Relaxed structures from a DFT study of B on Be's site in BeO (P63mc)

They can include metastable forms and reference structures, such as a clean host or a free molecule. Learned potentials proposed many of the starting structures, and made any amorphous part.

A periodic cell (BBe111O112, charge -3), relaxed in HSE06:
224
Lattice="-1.3454 -11.6513 4.3706 -9.4176 -6.9908 -4.3706 9.4176 2.3303 -8.7411" pbc="T T T"
O -1.353 -5.436 -11.465
O 1.341 -5.438 -11.457
O 2.672 -3.115 -11.453
O -0.003 -7.761 -11.441
Be -0.009 -6.213 -10.923
Be 1.336 -3.89 -10.916
O -1.325 -13.204 -9.276
O 0.005 -10.881 -9.292
O -1.358 -8.555 -9.298
O 1.371 -8.561 -9.305
O -2.709 -6.215 -9.305
O -0.004 -6.221 -9.288
O 2.691 -6.215 -9.277
O 1.341 -3.899 -9.267
O 4.024 -3.891 -9.262
O 5.388 -1.577 -9.264
Be 1.356 -10.116 -8.757
Be 0.008 -7.813 -8.78
Be -1.372 -5.434 -8.78
Be -1.335 -14.756 -8.741
Be 0.009 -12.425 -8.742
Be -1.338 -10.103 -8.737
Be -2.687 -7.761 -8.735
Be 2.706 -7.774 -8.735
Be 1.342 -5.456 -8.726
Be 4.04 -5.444 -8.733
Be -0.002 -3.125 -8.729
Be 2.683 -3.123 -8.72
Be 5.378 -3.119 -8.723
Be 4.046 -0.794 -8.737
Be 6.725 -0.777 -8.729
O 0.026 -7.867 -7.204
O -1.396 -5.417 -7.188
O -1.343 -14.765 -7.088
O -2.669 -12.442 -7.088
O 0.005 -12.449 -7.091
O 2.688 -12.448 -7.091
O 1.358 -10.158 -7.143
O -4.016 -10.091 -7.079
O -1.338 -10.135 -7.112
O 4.035 -10.11 -7.107
O -2.695 -7.755 -7.108
O 2.725 -7.759 -7.125
O 5.408 -7.758 -7.108
O -5.376 -7.746 -7.091
O 1.329 -5.47 -7.087
O -4.05 -5.431 -7.098
O 4.058 -5.428 -7.101
O 6.739 -5.437 -7.087
O 0.005 -3.128 -7.076
O 2.683 -3.127 -7.068
O 5.377 -3.104 -7.074
O 8.063 -3.102 -7.078
O 4.028 -0.785 -7.081
O 6.712 -0.774 -7.085
Be -0.069 -6.324 -6.709
Be -2.705 -15.53 -6.568
Be -4.015 -13.212 -6.553
Be 0.008 -10.879 -6.559
Be 2.693 -10.885 -6.551
Be 1.382 -8.591 -6.57
Be -5.38 -6.201 -6.553
Be 5.393 -6.218 -6.554
Be -1.343 -3.922 -6.551
Be 6.731 -3.883 -6.552
Be 8.059 -1.557 -6.558
Be 6.701 0.787 -6.573
Be -1.336 -13.213 -6.55
Be 1.346 -13.213 -6.549
Be -5.361 -10.868 -6.542
Be -2.671 -10.881 -6.54
Be -1.332 -8.552 -6.492
Be -4.02 -8.534 -6.541
Be 4.043 -8.546 -6.511
Be -2.687 -6.219 -6.519
Be 2.708 -6.224 -6.528
Be 1.338 -3.94 -6.508
Be 4.04 -3.892 -6.535
Be 2.686 -1.563 -6.548
Be 5.374 -1.551 -6.545
O -0.518 -6.527 -5.294
O 1.545 -8.725 -5.056
O -1.574 -8.712 -4.964
O 4.211 -8.624 -4.962
O -5.387 -15.539 -4.916
O -2.693 -15.53 -4.925
O -4.032 -13.228 -4.893
O -1.339 -13.23 -4.896
O 1.346 -13.23 -4.895
O -2.723 -10.95 -4.898
O -5.388 -10.881 -4.889
O 0.001 -10.91 -4.915
O 2.724 -10.947 -4.912
O 5.404 -10.903 -4.903
O -4.11 -8.559 -4.903
O -6.74 -8.528 -4.893
O 6.779 -8.542 -4.907
O -5.421 -6.206 -4.901
O -2.817 -6.227 -4.886
O 5.437 -6.211 -4.91
O 2.826 -6.132 -4.936
O -1.328 -3.912 -4.897
O 1.365 -3.895 -4.858
O 4.066 -3.862 -4.886
O 6.734 -3.886 -4.903
O 2.694 -1.55 -4.898
O 5.381 -1.547 -4.899
O -6.692 -13.212 -4.835
Be -5.388 -17.083 -4.38
Be -6.73 -14.766 -4.371
Be -4.046 -14.774 -4.375
Be -2.691 -12.457 -4.361
Be 0.003 -12.431 -4.369
Be -4.029 -10.104 -4.377
Be -1.359 -10.101 -4.386
Be 1.372 -10.086 -4.408
Be 4.036 -10.068 -4.405
Be 6.72 -10.091 -4.379
Be -8.077 -7.759 -4.366
Be -5.395 -7.76 -4.365
Be -2.695 -7.789 -4.398
Be 5.378 -7.788 -4.394
Be -4.061 -5.449 -4.352
Be 4.096 -5.449 -4.362
Be 6.748 -5.441 -4.368
Be -2.673 -3.138 -4.359
Be 2.705 -3.106 -4.351
Be 5.397 -3.099 -4.357
Be 1.346 -0.777 -4.369
Be 4.038 -0.766 -4.369
Be -5.366 -12.433 -4.347
Be -6.714 -10.081 -4.344
Be 2.02 -7.442 -4.311
Be -1.23 -5.511 -4.334
Be 0.011 -3.157 -4.337
B 0.287 -6.715 -4.148
Be 1.468 -5.426 -4.1
O -8.076 -17.083 -2.723
O -6.724 -14.766 -2.711
O -4.036 -14.765 -2.715
O -8.056 -12.423 -2.705
O -5.361 -12.429 -2.702
O -2.68 -12.446 -2.706
O 0.001 -12.439 -2.713
O -6.708 -10.089 -2.705
O -4.027 -10.102 -2.718
O -1.346 -10.104 -2.716
O 1.337 -10.086 -2.727
O 4.019 -10.09 -2.733
O -5.393 -7.765 -2.71
O -2.717 -7.757 -2.713
O 5.381 -7.765 -2.725
O -0.032 -7.707 -2.699
O 2.648 -7.716 -2.69
O -4.09 -5.436 -2.696
O 4.095 -5.426 -2.696
O -2.709 -3.082 -2.71
O 0.003 -3.095 -2.68
O 2.729 -3.049 -2.696
O 1.347 -0.766 -2.714
O -1.501 -5.345 -2.58
Be -0.012 -6.035 -2.506
O 1.535 -5.278 -2.488
Be 3.989 -8.519 -2.25
Be -8.074 -15.531 -2.19
Be -5.38 -15.544 -2.178
Be -9.416 -13.202 -2.204
Be -6.718 -13.209 -2.189
Be -4.023 -13.219 -2.173
Be -1.337 -13.226 -2.17
Be -8.058 -10.879 -2.19
Be -5.363 -10.875 -2.176
Be -2.674 -10.874 -2.189
Be 0.002 -10.858 -2.203
Be 2.674 -10.855 -2.204
Be -6.726 -8.542 -2.174
Be -4.029 -8.541 -2.19
Be -1.339 -8.499 -2.246
Be 1.302 -8.488 -2.216
Be -5.4 -6.215 -2.171
Be -2.733 -6.206 -2.152
Be -4.041 -3.89 -2.177
Be -0.003 -1.546 -2.176
Be 2.709 -1.522 -2.176
Be 2.744 -6.198 -2.104
Be -1.381 -3.854 -2.133
Be 1.392 -3.796 -2.091
O -9.414 -17.859 -0.534
O -8.069 -15.535 -0.533
O -5.383 -15.536 -0.527
O -6.711 -13.218 -0.546
O -4.021 -13.221 -0.529
O -1.337 -13.221 -0.519
O -5.364 -10.884 -0.539
O -2.682 -10.883 -0.536
O 0.001 -10.877 -0.537
O 2.682 -10.87 -0.541
O -4.038 -8.551 -0.537
O -1.349 -8.54 -0.541
O 1.336 -8.538 -0.529
O -2.717 -6.228 -0.494
O 0.004 -6.182 -0.455
O -1.343 -3.857 -0.487
O 1.352 -3.826 -0.459
O 0.003 -1.539 -0.524
Be -8.081 -17.085 0.004
Be -6.718 -14.763 0.004
Be -5.372 -12.439 0.005
Be -2.681 -12.438 0.004
Be -4.026 -10.102 0.003
Be -1.34 -10.083 -0.016
Be 1.339 -10.082 -0.013
Be -2.685 -7.773 -0.001
Be -0.004 -7.725 -0.033
Be -1.331 -5.442 -0.012
Be 1.336 -5.434 -0.006
Be -0.005 -3.089 0.031
O -1.336 -10.092 1.644
O -2.688 -12.422 1.655
O 0.004 -7.769 1.656
Be -4.048 -13.195 2.195
Be -2.687 -10.866 2.188
Be 0.001 -10.865 2.181
Be -1.334 -8.54 2.18

A periodic cell (BBe111O112, charge -3), relaxed in HSE06:
224
Lattice="-1.3454 -11.6513 4.3706 -9.4176 -6.9908 -4.3706 9.4176 2.3303 -8.7411" pbc="T T T"
O 0 -7.759 -11.458
O -1.353 -5.434 -11.472
O 1.347 -5.434 -11.467
O 2.701 -3.114 -11.47
Be -0.003 -6.208 -10.938
Be 1.349 -3.879 -10.945
O -1.347 -13.206 -9.275
O 0.002 -10.878 -9.293
O -1.346 -8.543 -9.286
O 1.348 -8.54 -9.288
O -2.701 -6.214 -9.31
O -0.001 -6.207 -9.299
O 2.7 -6.21 -9.311
O 1.35 -3.875 -9.303
O 4.041 -3.886 -9.286
O 5.391 -1.574 -9.28
Be -1.339 -14.753 -8.751
Be 0.002 -12.431 -8.759
Be -1.342 -10.111 -8.758
Be 1.341 -10.107 -8.759
Be -1.367 -5.426 -8.791
Be 1.366 -5.427 -8.79
Be 4.042 -5.442 -8.759
Be 0 -3.113 -8.754
Be 2.697 -3.111 -8.752
Be 4.047 -0.793 -8.753
Be -2.697 -7.767 -8.746
Be 0 -7.77 -8.744
Be 2.698 -7.763 -8.749
Be 5.389 -3.115 -8.742
Be 6.725 -0.773 -8.741
O -1.381 -5.408 -7.181
O 1.381 -5.408 -7.181
O -1.345 -14.762 -7.1
O -2.696 -12.447 -7.102
O 0.001 -12.448 -7.102
O 2.694 -12.444 -7.099
O -4.031 -10.119 -7.11
O -1.343 -10.138 -7.142
O 1.341 -10.135 -7.142
O 4.026 -10.105 -7.113
O -5.387 -7.758 -7.109
O -2.708 -7.759 -7.13
O 2.707 -7.755 -7.132
O 5.396 -7.755 -7.116
O 0 -7.747 -7.116
O -4.043 -5.43 -7.106
O 4.044 -5.432 -7.108
O 6.715 -5.429 -7.069
O 0.001 -3.11 -7.1
O 2.698 -3.102 -7.102
O 5.378 -3.107 -7.093
O 8.062 -3.095 -7.073
O 4.038 -0.787 -7.098
O 6.719 -0.775 -7.092
Be 0 -6.154 -6.732
Be -2.707 -15.526 -6.581
Be -4.051 -13.213 -6.572
Be -1.348 -13.21 -6.568
Be 1.349 -13.211 -6.567
Be -5.378 -10.878 -6.556
Be -2.689 -10.884 -6.56
Be -0.001 -10.881 -6.568
Be 2.686 -10.878 -6.56
Be -1.369 -8.575 -6.561
Be 1.368 -8.572 -6.562
Be -5.371 -6.221 -6.552
Be -2.692 -6.225 -6.569
Be 2.692 -6.224 -6.569
Be 5.377 -6.218 -6.555
Be -1.355 -3.879 -6.555
Be 1.355 -3.879 -6.553
Be 4.036 -3.89 -6.556
Be 6.725 -3.885 -6.553
Be 2.694 -1.552 -6.56
Be 5.379 -1.557 -6.558
Be 8.069 -1.55 -6.553
Be 6.705 0.787 -6.579
Be -4.034 -8.554 -6.513
Be 4.034 -8.543 -6.517
O 0.001 -5.797 -5.192
O -1.505 -8.737 -5.049
O 1.501 -8.733 -5.048
O -4.194 -8.634 -4.965
O 4.192 -8.626 -4.969
O -5.371 -15.535 -4.922
O -2.691 -15.526 -4.935
O -6.735 -13.209 -4.879
O -4.048 -13.223 -4.914
O -1.348 -13.224 -4.914
O 1.349 -13.223 -4.914
O -5.406 -10.91 -4.91
O -2.718 -10.944 -4.918
O 0 -10.924 -4.921
O 2.716 -10.94 -4.92
O 5.397 -10.9 -4.908
O -6.764 -8.532 -4.906
O 6.764 -8.541 -4.905
O -5.37 -6.214 -4.91
O -2.669 -6.161 -4.947
O 2.672 -6.16 -4.947
O 5.376 -6.216 -4.913
O 4.039 -3.881 -4.91
O 6.724 -3.89 -4.915
O -1.37 -3.8 -4.903
O 1.373 -3.8 -4.902
O 5.383 -1.563 -4.918
O 2.701 -1.535 -4.912
Be -5.384 -17.084 -4.388
Be -4.043 -14.765 -4.389
Be -5.389 -12.434 -4.374
Be -2.704 -12.447 -4.382
Be 0 -12.437 -4.382
Be -6.718 -10.085 -4.38
Be -4.035 -10.077 -4.409
Be -1.362 -10.111 -4.404
Be 1.359 -10.108 -4.404
Be 4.029 -10.067 -4.41
Be 6.716 -10.09 -4.384
Be -8.076 -7.761 -4.375
Be -5.356 -7.793 -4.399
Be 5.358 -7.792 -4.4
Be -4.005 -5.469 -4.381
Be 4.011 -5.468 -4.382
Be -6.707 -5.439 -4.381
Be -1.362 -5.423 -4.369
Be 1.365 -5.426 -4.366
Be 6.719 -5.449 -4.381
Be 0.001 -3.08 -4.372
Be 2.703 -3.085 -4.367
Be 5.383 -3.117 -4.37
Be 4.048 -0.777 -4.371
Be -6.703 -14.767 -4.339
B 0.003 -6.935 -4.283
Be -1.862 -7.51 -4.201
Be 1.869 -7.508 -4.2
O -8.069 -17.107 -2.692
O -4.04 -14.753 -2.731
O -6.709 -14.75 -2.696
O -8.059 -12.414 -2.703
O -5.374 -12.423 -2.721
O -2.691 -12.441 -2.725
O 0.001 -12.437 -2.723
O -6.716 -10.09 -2.727
O -4.021 -10.095 -2.731
O -1.345 -10.113 -2.714
O 1.345 -10.112 -2.715
O 4.019 -10.093 -2.735
O -5.364 -7.762 -2.734
O 5.367 -7.767 -2.734
O -2.607 -7.745 -2.686
O 2.61 -7.745 -2.685
O -4.02 -5.445 -2.72
O -1.354 -5.352 -2.66
O 4.024 -5.446 -2.723
O 1.358 -5.349 -2.658
O -2.701 -3.087 -2.715
O 0 -3.07 -2.71
O 2.705 -3.081 -2.714
O 1.344 -0.771 -2.721
Be -3.985 -8.523 -2.251
Be 3.988 -8.523 -2.25
Be -8.09 -15.524 -2.205
Be -5.378 -15.538 -2.178
Be -9.415 -13.231 -2.21
Be -6.72 -13.2 -2.183
Be -4.038 -13.204 -2.189
Be -1.345 -13.205 -2.189
Be -8.064 -10.868 -2.186
Be -5.365 -10.862 -2.199
Be -2.686 -10.877 -2.199
Be 0.001 -10.868 -2.192
Be 2.686 -10.876 -2.2
Be -6.705 -8.539 -2.208
Be -5.363 -6.221 -2.202
Be -2.657 -6.204 -2.163
Be 0.003 -6.223 -2.176
Be 2.662 -6.202 -2.162
Be -4.03 -3.89 -2.193
Be -1.346 -3.842 -2.161
Be 1.35 -3.839 -2.161
Be -0.004 -1.534 -2.184
Be 2.703 -1.539 -2.18
Be -1.359 -8.586 -2.081
Be 1.363 -8.586 -2.08
O 0.002 -7.833 -2.074
O -5.38 -10.87 -0.553
O -4.045 -8.538 -0.556
O -9.406 -17.861 -0.527
O -8.065 -15.539 -0.532
O -5.38 -15.534 -0.531
O -6.723 -13.206 -0.543
O -4.049 -13.189 -0.541
O -1.346 -13.179 -0.538
O -2.7 -10.891 -0.538
O 0.003 -10.872 -0.524
O 2.703 -10.892 -0.541
O -2.684 -6.213 -0.509
O 0.001 -6.122 -0.464
O -1.346 -3.856 -0.51
O 1.346 -3.849 -0.511
O -0.005 -1.539 -0.533
O -1.442 -8.613 -0.425
O 1.445 -8.615 -0.424
Be 0.002 -7.781 -0.352
Be -6.724 -14.765 -0.007
Be -4.046 -14.738 0.004
Be -5.389 -12.418 -0.003
Be -2.702 -12.424 -0.002
Be 0.005 -12.419 -0.002
Be -4.035 -10.089 -0.013
Be -1.361 -10.124 0.04
Be 1.365 -10.125 0.041
Be -2.713 -7.777 0.031
Be -1.34 -5.417 0.024
Be 1.344 -5.414 0.022
Be 0 -3.09 0.007
O -2.7 -12.421 1.65
O -1.341 -10.117 1.677
O 0.003 -7.77 1.687
Be -4.053 -13.192 2.191
Be -2.698 -10.866 2.195
Be 0.004 -10.876 2.198
Be -1.323 -8.532 2.164

A periodic cell (BBe111O112, charge -4, net moment 1 μB), relaxed in HSE06:
224
Lattice="-1.3454 -11.6513 4.3706 -9.4176 -6.9908 -4.3706 9.4176 2.3303 -8.7411" pbc="T T T"
O 0.004 -7.766 -11.467
O -1.35 -5.438 -11.47
O 1.341 -5.438 -11.475
O 2.666 -3.111 -11.465
Be -0.001 -6.219 -10.933
Be 1.334 -3.884 -10.94
O -1.328 -13.208 -9.273
O 0.004 -10.874 -9.29
O -1.347 -8.539 -9.287
O 1.368 -8.547 -9.308
O -2.7 -6.204 -9.287
O 0.007 -6.218 -9.31
O 2.707 -6.217 -9.317
O 1.34 -3.876 -9.307
O 4.025 -3.891 -9.272
O 5.388 -1.572 -9.259
Be 0.014 -7.792 -8.762
Be 2.695 -7.761 -8.752
Be -1.359 -5.425 -8.763
Be 1.36 -5.435 -8.779
Be 4.049 -5.445 -8.758
Be -1.347 -14.758 -8.748
Be 0.005 -12.419 -8.748
Be -1.334 -10.091 -8.731
Be 1.341 -10.096 -8.744
Be -2.672 -7.732 -8.678
Be -0.008 -3.118 -8.746
Be 2.687 -3.119 -8.742
Be 5.38 -3.117 -8.723
Be 4.047 -0.803 -8.73
Be 6.721 -0.774 -8.722
Be 8.067 1.548 -8.744
O 0.057 -7.868 -7.187
O 1.433 -5.39 -7.201
O -1.312 -5.346 -7.205
O -1.353 -14.763 -7.104
O -2.684 -12.446 -7.09
O -0.002 -12.449 -7.093
O 2.675 -12.432 -7.086
O -4.022 -10.104 -7.093
O -1.333 -10.15 -7.114
O 1.353 -10.143 -7.119
O 4.028 -10.087 -7.091
O -5.393 -7.76 -7.102
O -2.646 -7.759 -7.07
O 2.729 -7.754 -7.125
O 5.395 -7.764 -7.1
O -4.184 -5.35 -7.138
O 4.083 -5.426 -7.117
O 6.738 -5.434 -7.079
O 0.004 -3.097 -7.099
O 2.707 -3.1 -7.097
O 5.384 -3.098 -7.075
O 8.049 -3.088 -7.055
O 4.04 -0.79 -7.08
O 6.718 -0.766 -7.081
Be -2.7 -15.532 -6.568
Be -4.039 -13.21 -6.552
Be -1.347 -13.209 -6.555
Be 1.338 -13.211 -6.556
Be -5.371 -10.873 -6.555
Be 0.001 -10.878 -6.552
Be 4.037 -8.533 -6.55
Be 0.053 -6.341 -6.589
Be -5.372 -6.192 -6.57
Be 2.72 -6.21 -6.568
Be 5.405 -6.209 -6.558
Be -1.362 -3.894 -6.565
Be 1.35 -3.904 -6.59
Be 4.049 -3.885 -6.556
Be 2.695 -1.559 -6.552
Be -2.678 -10.872 -6.539
Be 2.678 -10.879 -6.541
Be 1.374 -8.562 -6.507
Be -3.999 -8.505 -6.497
Be -1.316 -8.541 -6.464
Be 6.733 -3.878 -6.543
Be 8.064 -1.551 -6.544
Be 5.386 -1.547 -6.53
Be 6.711 0.783 -6.542
Be -2.056 -6.394 -6.19
O 0.771 -6.504 -5.203
O -1.545 -8.815 -4.954
O 1.597 -8.743 -4.984
O -5.386 -15.527 -4.927
O -2.695 -15.519 -4.942
O -6.749 -13.212 -4.926
O -4.055 -13.233 -4.907
O -1.347 -13.227 -4.906
O 1.35 -13.229 -4.904
O -2.736 -10.975 -4.901
O 2.734 -10.956 -4.901
O -5.412 -10.909 -4.914
O 0.011 -10.933 -4.905
O 5.385 -10.877 -4.902
O -6.779 -8.553 -4.916
O -4.194 -8.619 -4.944
O 4.117 -8.56 -4.915
O 6.742 -8.553 -4.909
B -0.586 -6.545 -4.876
O -5.462 -6.212 -4.907
O 2.946 -6.201 -4.933
O 5.466 -6.212 -4.909
O 1.37 -3.881 -4.941
O 4.071 -3.864 -4.906
O 6.737 -3.883 -4.9
O -1.413 -3.789 -4.9
O 2.695 -1.556 -4.905
O 5.396 -1.541 -4.889
O -2.894 -6.122 -4.823
Be -6.739 -14.762 -4.372
Be -4.055 -14.775 -4.374
Be -2.715 -12.465 -4.369
Be -5.408 -12.442 -4.392
Be 0.003 -12.445 -4.37
Be -1.369 -10.168 -4.353
Be -6.739 -10.111 -4.403
Be -4.039 -10.079 -4.405
Be 1.36 -10.111 -4.375
Be 4.03 -10.101 -4.378
Be -8.086 -7.775 -4.383
Be -5.38 -7.785 -4.401
Be 2.689 -7.797 -4.414
Be 5.402 -7.768 -4.377
Be 1.565 -5.461 -4.444
Be -4.156 -5.421 -4.362
Be 4.148 -5.423 -4.359
Be 6.764 -5.431 -4.363
Be -0.015 -3.142 -4.381
Be 2.701 -3.109 -4.378
Be 1.346 -0.784 -4.373
Be 4.046 -0.768 -4.356
Be -5.399 -17.078 -4.324
Be -2.097 -7.541 -4.265
Be 5.404 -3.087 -4.349
Be -1.606 -5.298 -4.229
Be -0.205 -6.338 -2.973
O 1.342 -5.453 -2.828
O -6.753 -14.719 -2.717
O -4.057 -14.747 -2.728
O -2.698 -12.45 -2.712
O -8.057 -12.408 -2.702
O -5.386 -12.422 -2.73
O 0.003 -12.447 -2.715
O -6.723 -10.094 -2.745
O -4.028 -10.101 -2.727
O -1.35 -10.145 -2.687
O 1.346 -10.125 -2.71
O 4.03 -10.098 -2.726
O -5.381 -7.763 -2.729
O 2.693 -7.772 -2.739
O 5.383 -7.768 -2.732
O -2.641 -7.742 -2.676
O -4.106 -5.422 -2.681
O 4.056 -5.435 -2.715
O -2.73 -3.069 -2.703
O -0.016 -3.112 -2.723
O 2.686 -3.118 -2.731
O 1.335 -0.787 -2.724
O -1.498 -5.323 -2.593
O -0.002 -7.806 -2.489
Be -5.413 -15.558 -2.197
Be -8.083 -15.533 -2.199
Be -9.419 -13.205 -2.223
Be -6.735 -13.192 -2.188
Be -4.053 -13.211 -2.193
Be -1.345 -13.216 -2.184
Be -8.061 -10.875 -2.196
Be -5.373 -10.866 -2.209
Be -2.69 -10.884 -2.19
Be 0.003 -10.877 -2.184
Be 2.68 -10.873 -2.182
Be -6.712 -8.546 -2.212
Be -3.996 -8.529 -2.246
Be 1.315 -8.527 -2.198
Be 4.017 -8.538 -2.197
Be -5.404 -6.22 -2.185
Be 2.642 -6.231 -2.219
Be -4.058 -3.884 -2.172
Be 1.317 -3.943 -2.221
Be -0.002 -1.568 -2.194
Be 2.699 -1.56 -2.19
Be -1.305 -8.549 -2.148
Be -2.732 -6.201 -2.132
Be -1.377 -3.848 -2.127
O -5.378 -10.867 -0.552
O -4.03 -8.549 -0.551
O 1.328 -3.896 -0.557
O -9.443 -17.871 -0.537
O -8.083 -15.532 -0.531
O -5.431 -15.495 -0.523
O -6.729 -13.192 -0.535
O -4.062 -13.174 -0.536
O -1.346 -13.21 -0.532
O -2.697 -10.889 -0.529
O -0.003 -10.888 -0.525
O 2.682 -10.888 -0.546
O -1.369 -8.578 -0.477
O 1.371 -8.57 -0.498
O -2.717 -6.223 -0.487
O -1.358 -3.853 -0.492
O -0.013 -1.558 -0.541
O -0.018 -6.199 -0.346
Be 0.002 -7.738 -0.059
Be -8.103 -17.091 -0.01
Be -6.747 -14.741 0
Be -4.088 -14.716 0.002
Be -5.397 -12.409 -0.001
Be -2.698 -12.435 -0.005
Be -4.033 -10.093 -0.015
Be -1.347 -10.106 0.008
Be 1.349 -10.098 0.01
Be -2.685 -7.777 0.007
Be -1.328 -5.451 0.007
Be 1.301 -5.462 -0.011
Be 0 -3.118 -0.002
O -2.698 -12.433 1.65
O -1.357 -10.113 1.662
O 1.299 -10.104 1.657
O -0.006 -7.783 1.677
Be -4.056 -13.192 2.192
Be -2.692 -10.879 2.182
Be -0.009 -10.882 2.181
Be -1.332 -8.544 2.179
